- pseudomorphic Pt film on Ta(110): rev-vdW-DF2 (remark: the same calculation in r2SCAN+rVV10 missed its lab check on wetting; the program warned about an electronic state) binding energy per atom of the first monolayer against free atoms (positive if bound) 7.15 eV